DFT results

## PbBPO5 (P3121), at 3 GPa
r2SCANh results
calculated direct gap Eg,dir: 6.122 eV

## scheelite SrWO4 (I41/a)
DD-RSH-CAM results
calculated direct gap Eg,dir: 7.776 eV

## trigonal GeSi₂ (No. 164), (0001) biaxial strain, ε = -1.2%
HSE06 results
calculated direct gap Eg,dir: 1.375 eV
energy relative to the unstrained structure: 4.577 meV/atom
mean biaxial stress (tension positive): -2.878 GPa

## rhombohedral LiBaCa₃B₃N₆ (No. 166)
mTASK results
calculated direct gap Eg,dir: 4.657 eV

## K3AlF6 (I4/mmm)
evGW0@PBEsol results
calculated direct gap Eg,dir: 10.06 eV

## tetragonal Pb₂TiO₄ (No. 139), lattice parameters set to Ca₂TiO₄ values
HSE06 results
calculated direct gap Eg,dir: 2.193 eV
directional harmonic mean hole mass ⟨1/mh*⟩⁻¹: 0.373 m₀

## monoclinic K₅Br₄I (No. 12), lattice parameters set to Tl₅Br₄I values
r2SCAN results
calculated direct gap Eg,dir: 4.495 eV

## rhombohedral LiScHf₂O₆ (No. 146), lattice parameters set to LiScPb₂O₆ values
vdW-DF results
calculated direct gap Eg,dir: 4.413 eV

## orthorhombic BaSnHf₂O₆ (No. 25)
r2SCAN results
calculated direct gap Eg,dir: 3.649 eV

## calcium ferrite-type CaAl₂O₄ (No. 62), (001) biaxial strain, ε = -1.5%
r2SCANh results
calculated direct gap Eg,dir: 6.311 eV

## rhombohedral ScGe₃O₆H₃ (No. 160)
TPSS results
calculated direct gap Eg,dir: 2.401 eV

## orthorhombic Ga₂Al₃PAs₄ (No. 44)
HSE06 results
calculated direct gap Eg,dir: 2.077 eV

## tetragonal BeHg₃Te₄ (No. 121)
HSE06 results
calculated direct gap Eg,dir: 0.820 eV

## orthorhombic YScGaN₃ (No. 44), at a pressure of 10 GPa
HSE06 results
calculated direct gap Eg,dir: 2.702 eV

## monoclinic B₄SbAsP₂ (No. 6), shear strain of +1.5% between the [010] and [001] directions
HSE06 results
calculated direct gap Eg,dir: 1.272 eV
directional harmonic mean hole mass ⟨1/mh*⟩⁻¹: 0.322 m₀
energy relative to the unstrained structure: 1.073 meV/atom
τ: 1.701 GPa

## tetragonal Ca₄PS₂Cl (No. 139)
TASK results
calculated direct gap Eg,dir: 2.645 eV

## orthorhombic BaCaTi₂O₆ (No. 25)
HSE06 results
calculated direct gap Eg,dir: 3.979 eV

## orthorhombic Sc₂Te₃ (No. 70), at a pressure of 2 GPa
r2SCAN results
calculated direct gap Eg,dir: 0.162 eV

## monoclinic Pb₃TeSeI₂ (No. 8)
HSE06 results
calculated direct gap Eg,dir: 1.795 eV

## rhombohedral BaCdPCl (No. 160)
LDA results
calculated direct gap Eg,dir: 1.030 eV

## rhombohedral In₂Al₂As₃Sb (No. 160)
r2SCAN results
remark: doubtful: the gap is so narrow that the bands may be crossed or inverted
calculated direct gap Eg,dir: 0.018 eV

## trigonal Mg₂HgCdTe₄ (No. 156)
M08-SO results
calculated direct gap Eg,dir: 2.755 eV
median energy of optical excitations: 6.820 eV

## tetragonal Zr₃Pd₄Sb₄ (No. 121)
HSE06 results
calculated direct gap Eg,dir: 1.373 eV

## tetragonal Tl₄CdHgSi₂Te₈ (No. 111)
SCAN results
calculated direct gap Eg,dir: 0.920 eV